DD-PBE0 on HSE06 geometries predicts that a substitutional Si impurity at the Hf site paired with an O monovacancy in orthorhombic HfO2 (hafnia) (space group Pca21) (charge +1, spin 1/2, on the O site with 4 Hf at a mean 2.18 Å, about C1 symmetry, nucleus: O with 4 Hf at 2.12 to 2.23 Å, 2.21 Å from the atom with the most spin) (remark: the electron may be partly the host's own) has an isotropic ¹⁷O hyperfine coupling a of -13.3 MHz, an axial ¹⁷O hyperfine coupling b (A∥ = a + 2b) of -3.92 MHz, a quadrupole coupling eQVzz/h of ¹⁷O of -1.34 MHz and a net spin on the atom (in its Voronoi cell) of 0.060 electrons.